{"formula": "Nb adatom on a free-standing 1H-WSe2 monolayer with two neighbouring V_Se2 column vacancies, top and bottom Se missing in each", "xc": "HSE06+rVV10 on r2SCAN+rVV10 geometries", "remark": "the same calculation in r2SCAN+rVV10 missed its lab check", "binding energy at the most stable site, relative to the free atom (positive = bound) [eV]": 6.41, "relative energy of the permeation transition state (reference: isolated atom) [eV]": -5.07, "ΔE_min (ref. adatom on pristine sheet) [eV]": -4.65, "transition-state energy for passing through the sheet, relative to an adatom on the pristine sheet [eV]": -3.30}
{"formula": "ruthenium (Ru)", "sg": "No. 194", "case": "Al_Ru + N_i defect complex, supercell of 96 sites, pair distance 3.36 Å, 3 shared host neighbours, N with 6 neighbouring Ru", "xc": "RPBE on rescaled r2SCAN geometries", "remark": "not checked against measurements; the interaction reaches far, so further shells and periodic images may matter", "binding energy of the complex (positive if association is favoured) [eV]": 0.173}
{"formula": "one Pb atom on suspended single-layer 1T-PtSe2 with a closest-spaced pair of V_Se, one per face", "xc": "r2SCAN+rVV10", "remark": "this method missed its lab check; may not be converged", "binding energy at the most stable site, relative to the free atom (positive = bound) [eV]": 4.17, "relative energy of the permeation transition state (reference: isolated atom) [eV]": -2.86, "most favourable site energy per Pb atom relative to bulk Pb [eV]": -1.07, "relative energy of the pass-through transition state (zero: Pb atom in its bulk) [eV]": 0.24, "ΔE_min (ref. adatom on pristine sheet) [eV]": -2.63, "transition-state energy for passing through the sheet, relative to an adatom on the pristine sheet [eV]": -1.32}
{"formula": "Nb", "sg": "Im-3m", "case": "H-N pair (interstitial H and interstitial N), 108-site supercell, 4.08 Å apart, sharing 1 host neighbour, H beside 4 Nb, N beside 6 Nb", "xc": "PBEsol on rescaled r2SCAN geometries", "remark": "not checked against measurements; the interaction reaches far, so further shells and periodic images may matter", "binding energy of the complex (positive if association is favoured) [eV]": 0.083}
{"formula": "molybdenum (Mo)", "sg": "No. 229", "case": "Mg_Mo + C_i defect complex, supercell of 108 sites, pair distance 3.50 Å, 2 shared host neighbours, C with 6 neighbouring Mo", "xc": "RPBE on rescaled r2SCAN geometries", "remark": "not checked against measurements; the interaction reaches far, so further shells and periodic images may matter", "binding energy of the complex (positive if association is favoured) [eV]": 0.219}
{"formula": "lone calcium atom on a free-standing one-layer InSe membrane with one missing Se atom in the top face", "xc": "RPBE on r2SCAN+rVV10 geometries", "remark": "the same calculation in r2SCAN+rVV10 missed its lab check; a lower state that displaces an atom of the sheet isn't counted", "binding energy at the most stable site, relative to the free atom (positive = bound) [eV]": 2.44, "ΔE_min (ref. adatom on pristine sheet) [eV]": -1.50}
{"formula": "copper dialuminide (CuAl2)", "sg": "No. 140", "case": "Mn_Cu + H_i defect complex, θ-phase supercell with 96 lattice sites", "xc": "PBEsol on rescaled r2SCAN geometries", "remark": "not checked against measurements; the functionals find different magnetic states; may not be converged with the k-mesh", "maximum binding energy among the configurations examined (attraction positive) [eV]": 0.327}
{"formula": "one P atom on free-standing monolayer h-BN with a four-atom hole (one N and its three neighbours) whose 6 rim atoms are replaced by O", "xc": "r2SCAN+rVV10", "remark": "barely checked against measurements", "adsorption energy at the most favorable site (isolated-atom reference, positive if exothermic) [eV]": 0.17, "relative stability vs an adatom on the pristine sheet at the deepest site (negative = more stable) [eV]": -0.04}
{"formula": "one Sr atom on free-standing monolayer 1H-MoS2 with Nb in place of one Mo", "xc": "RPBE on r2SCAN+rVV10 geometries", "remark": "the same calculation in r2SCAN+rVV10 missed its lab check", "binding energy at the most stable site, relative to the free atom (positive = bound) [eV]": 2.50, "relative energy of the permeation transition state (reference: isolated atom) [eV]": 7.12, "ΔE_min (ref. adatom on pristine sheet) [eV]": -1.80, "transition-state energy for passing through the sheet, relative to an adatom on the pristine sheet [eV]": 7.82}
{"formula": "one Br atom on free-standing monolayer 1H-MoS2 with O in place of one S of the upper face", "xc": "RPBE-D3(0) on r2SCAN+rVV10 geometries", "remark": "barely checked against measurements", "adsorption energy at the most favorable site (isolated-atom reference, positive if exothermic) [eV]": 0.72, "deepest-site energy with respect to half a Br2 molecule [eV]": 0.40, "relative stability vs an adatom on the pristine sheet at the deepest site (negative = more stable) [eV]": 0.00}
{"formula": "rhodium (Rh)", "sg": "No. 225", "case": "Cu_Rh + O_i defect complex, supercell size: 108 sites", "xc": "RPBE on rescaled r2SCAN geometries", "remark": "not checked against measurements", "maximum binding energy among the configurations examined (attraction positive) [eV]": 0.294}
{"formula": "one Cd atom on free-standing monolayer 1T-ZrS2 with one S vacancy in the upper face", "xc": "HSE06+rVV10 on r2SCAN+rVV10 geometries", "remark": "the same calculation in r2SCAN+rVV10 missed its lab check", "binding energy at the most stable site, relative to the free atom (positive = bound) [eV]": 1.17, "relative energy of the permeation transition state (reference: isolated atom) [eV]": 1.96, "ΔE_min (ref. adatom on pristine sheet) [eV]": -0.95, "transition-state energy for passing through the sheet, relative to an adatom on the pristine sheet [eV]": 2.18}